Calculations on gaseous P(OMe)2 (name: dimethoxophosphorus) with binary-encounter-Bethe (BEB) theory on Hartree-Fock orbitals with an ωB97M-V threshold (remark: not checked against measurements) yield a total ionisation cross section σ_ion for 8 eV electrons of 0.0783 Å², a total ionisation cross section σ_ion for 10 eV electrons of 0.373 Å², a total ionisation cross section σ_ion for 12 eV electrons of 0.682 Å², a total ionisation cross section σ_ion for 15 eV electrons of 1.52 Å², a total ionisation cross section σ_ion for 20 eV electrons of 3.57 Å² and a total ionisation cross section σ_ion for 30 eV electrons of 7.17 Å².
With binary-encounter-Bethe (BEB) theory on Hartree-Fock orbitals with an ωB97M-V threshold, we obtain for gaseous Mg(NH2)(NEt2) (name: amido(diethylamido)magnesium) (remark: not checked against measurements) a total ionisation cross section σ_ion for 8 eV electrons of 0.163 Å², a total ionisation cross section σ_ion for 10 eV electrons of 0.740 Å², a total ionisation cross section σ_ion for 12 eV electrons of 1.51 Å², a total ionisation cross section σ_ion for 15 eV electrons of 3.24 Å², a total ionisation cross section σ_ion for 20 eV electrons of 7.22 Å² and a total ionisation cross section σ_ion for 30 eV electrons of 13.0 Å².
Calculations on gaseous InH(OEt) (name: ethoxohydridoindium) with binary-encounter-Bethe (BEB) theory on Hartree-Fock orbitals with an ωB97M-V threshold (remark: not checked against measurements) yield a total ionisation cross section σ_ion for 8 eV electrons of 0.0235 Å², a total ionisation cross section σ_ion for 10 eV electrons of 0.321 Å², a total ionisation cross section σ_ion for 12 eV electrons of 0.729 Å², a total ionisation cross section σ_ion for 15 eV electrons of 1.81 Å², a total ionisation cross section σ_ion for 20 eV electrons of 4.13 Å² and a total ionisation cross section σ_ion for 30 eV electrons of 7.46 Å².
With binary-encounter-Bethe (BEB) theory on Hartree-Fock orbitals with an ωB97M-V threshold, we obtain for gaseous RhCp(CO)(py) (name: carbonyl(cyclopentadienyl)(pyridine)rhodium) (remark: not checked against measurements; Hartree-Fock's electronic state may differ from DFT's) a total ionisation cross section σ_ion for 8 eV electrons of 0.600 Å², a total ionisation cross section σ_ion for 10 eV electrons of 1.49 Å², a total ionisation cross section σ_ion for 12 eV electrons of 3.14 Å², a total ionisation cross section σ_ion for 15 eV electrons of 6.00 Å², a total ionisation cross section σ_ion for 20 eV electrons of 11.8 Å² and a total ionisation cross section σ_ion for 30 eV electrons of 21.1 Å².
With binary-encounter-Bethe (BEB) theory on Hartree-Fock orbitals with an ωB97M-V threshold, we obtain for gaseous CuCp(NCMe) (name: (acetonitrile)(cyclopentadienyl)copper) (remark: not checked against measurements; Hartree-Fock's electronic state may differ from DFT's) a total ionisation cross section σ_ion for 8 eV electrons of 0.642 Å², a total ionisation cross section σ_ion for 10 eV electrons of 1.66 Å², a total ionisation cross section σ_ion for 12 eV electrons of 2.53 Å², a total ionisation cross section σ_ion for 15 eV electrons of 4.26 Å², a total ionisation cross section σ_ion for 20 eV electrons of 7.76 Å² and a total ionisation cross section σ_ion for 30 eV electrons of 13.6 Å².
Calculations on gaseous BH(NMe2)2 (name: bis(dimethylamino)borane) with binary-encounter-Bethe (BEB) theory on Hartree-Fock orbitals with an ωB97M-V threshold (remark: not checked against measurements) yield a total ionisation cross section σ_ion for 8 eV electrons of 0.0270 Å², a total ionisation cross section σ_ion for 10 eV electrons of 0.420 Å², a total ionisation cross section σ_ion for 12 eV electrons of 0.918 Å², a total ionisation cross section σ_ion for 15 eV electrons of 2.12 Å², a total ionisation cross section σ_ion for 20 eV electrons of 5.70 Å² and a total ionisation cross section σ_ion for 30 eV electrons of 11.4 Å².
With binary-encounter-Bethe (BEB) theory on Hartree-Fock orbitals with an ωB97M-V threshold, we obtain for gaseous HfOF (name: fluorooxohafnium) (remark: not checked against measurements; Hartree-Fock's electronic state may differ from DFT's) a total ionisation cross section σ_ion for 8 eV electrons of 0.0223 Å², a total ionisation cross section σ_ion for 10 eV electrons of 0.395 Å², a total ionisation cross section σ_ion for 12 eV electrons of 0.722 Å², a total ionisation cross section σ_ion for 15 eV electrons of 1.50 Å², a total ionisation cross section σ_ion for 20 eV electrons of 2.80 Å² and a total ionisation cross section σ_ion for 30 eV electrons of 4.62 Å².
With binary-encounter-Bethe (BEB) theory on Hartree-Fock orbitals with an ωB97M-V threshold, we obtain for gaseous Sb(OMe) (name: methoxoantimony) (remark: not checked against measurements) a total ionisation cross section σ_ion for 8 eV electrons of 0.0207 Å², a total ionisation cross section σ_ion for 10 eV electrons of 0.542 Å², a total ionisation cross section σ_ion for 12 eV electrons of 1.16 Å², a total ionisation cross section σ_ion for 15 eV electrons of 2.28 Å², a total ionisation cross section σ_ion for 20 eV electrons of 4.13 Å² and a total ionisation cross section σ_ion for 30 eV electrons of 6.72 Å².